First-principles data

Formula  Space group  Method  Electrical resistivity at 300 K [μΩ-cm]
orthorhombic CuRh2V  Ama2, orthorhombic  GGA-PBEsol  44.8
orthorhombic Ga2InAgBa  Imm2, orthorhombic  GGA-PBEsol  19.6